First-principles data

SrCo2ZrO6 (P4/mmm), at 12 GPa by PET-MAD-S 1.6 (machine-learned potential) -> V/N 9.6 Å³ per atom
ZrHf₃O₈ (No. 25), ε_[001] = -0.5%, uniaxial by LDA -> strain energy 0.362 meV/atom, uniaxial tensile stress (negative in compression) -1.817 GPa
InSc₂N₃ (No. 12), C2/m ordering, 50% unlike pairs by PW91 -> computed energy gap 1.01 eV
SnAl₄O₈ (No. 12) by HSE06+D3(BJ)-ATM -> computed energy gap 5.38 eV